Simulation summary

With DFT (r2SCAN), we obtain for wurtzite Al0.75Sc0.25N with Zn on 8.33% of the cation sites and Zr on 8.33% of the cation sites (stress-free, one quasi-random Al28Sc12Zr4Zn4N48 cell, single domain) (remark: not checked against measurements) an elastic constant C11 of 294 GPa, an elastic constant C12 of 143 GPa, an elastic constant C13 of 130 GPa, an elastic constant C33 of 209 GPa and an elastic constant C44 of 93 GPa. Calculations on a 3-atom Ag cluster on TiN(111) terminated by a complete NH layer at the positions of the next N layer (putative global minimum, unreacted with the surface) with DFT (PBEsol) (remark: the same calculation in r2SCAN+rVV10 missed its lab check; an idealized termination) yield a binding energy per atom against isolated adatoms (positive if bound) of 0.84 eV, an energy to detach one atom as an isolated adatom of 1.18 eV, an energy per atom relative to the bulk metal of 1.54 eV and a binding energy per atom against free atoms (positive if bound) of 1.55 eV. Calculations on Al on Si's site next to N on O's site in alpha-quartz SiO2 in P3221 (charge +1, spin 1/2, about C1 symmetry, nucleus: Al with 3 O at 1.66 to 1.95 Å and 1 N at 1.92 Å, part of the defect, 1.92 Å from the atom with the most spin) with PBEsol on HSE06 geometries (remark: the isotropic part lacks core polarization) yield an isotropic ²⁷Al hyperfine coupling a of -23.5 MHz and an axial ²⁷Al hyperfine coupling b (A∥ = a + 2b) of 1.36 MHz. Calculations on non-polar orthorhombic (Pbcn) HfO2 with Ta on 12.5% of the cation sites and N on 6.25% of the anion sites (stress-free, one quasi-random Hf28Ta4O60N4 cell) with DFT (r2SCAN) (remark: not checked against measurements) yield an energy relative to the polar Pca21 phase of 5.9 meV per formula unit. With B2GP-PLYP-D3(BJ)//ωB97X-D3(BJ), we obtain for the gas-phase ion-pair dissociation e⁻ + GaCl₃(PH₃) → GaCl₂(PH₃)⁺ + Cl⁻ + e⁻ (remark: not checked against measurements) a thermochemical threshold energy at 0 K of 7.50 eV. With r2SCAN+rVV10, we obtain for Rh4 cluster on Pt(111) (adsorbed without reacting with the surface) (remark: this method missed its lab check; includes a change of the slab's own moment; the program warned about an electronic state; its magnetic state differs between methods) an energy of the heaped or upright form less the flat-lying form of 1.23 eV. With PBE0-D3(BJ)//ωB97X-D3(BJ), we obtain for the gas-phase ion-pair formation e⁻ + AlMe(iBu) → Al(iBu)⁺ + CH3⁻ + e⁻ (remark: not checked against measurements) a thermochemical threshold energy at 0 K of 9.14 eV. With hybrid DFT (HSE06), we obtain for F on C's site next to a vacancy of C in 4H-SiC in P63mc (in its lowest form at each charge) (remark: not checked against measurements) a transition level above the valence band top at a hydrostatic volume change of +1.5% (0/-1) of 2.223 eV, a transition level above the valence band top at +2% biaxial strain in the (001) plane (0/-1) of 2.076 eV and a transition level above the valence band top at +1% strain under uniaxial stress along [100] in the most favourable orientation (0/-1) of 2.193 eV. With PBEsol ΔSCF on r2SCAN+rVV10 geometries, we obtain for an N atom (bonded to 2 C and Ta, and to Ir of the surface; one of 3 alike) of intact adsorbed Ta(NMe2)5 on pristine iridium (111) substrate (coverage 0.98 × 10¹⁴ cm⁻²) (remark: its lab check passed, but had no case like this; partly dissociated, with a bond stretched by over 18%) a core-level N 1s binding energy (from the Fermi level, calibrated to one measured line) of 398.71 eV. With PBE0-D3(BJ)//ωB97X-D3(BJ), we obtain for the gas-phase dissociative ionization e⁻ + nacnac → CH3NC(CH3)CHC(CH3)NCH2 + H⁺ + 2 e⁻ (parent molecule: the neutral radical of the N,N'-dimethyl-2,4-pentanediiminato ligand) (remark: not checked against measurements) a thermochemical threshold energy at 0 K of 15.84 eV. With optB88-vdW//r2SCAN+rVV10, we obtain for the reaction [C4H10N]* + MoO2Cl2 → Cl* + [C4H10N]MoO2Cl* at a full inhibitor layer of butylamine (bound by BuNH2 → C4H10N* + ½ H2; 5.9 per nm²) on bare Mo(110) (1.54 nm² cell) (remark: not checked against measurements; the top may be a constrained point on the way into the layer) a transition-state energy (relative to the separated reactants) of 1.91 eV. Calculations on electron ionization of gaseous IrCl₂(OH) with neutral loss of IrCl₂ to leave OH⁺ and 2 free electrons with r2SCAN-D4//ωB97X-D3(BJ) (remark: not checked against measurements; a ground state's spin is unsure) yield a thermochemical threshold energy at 0 K of 15.68 eV.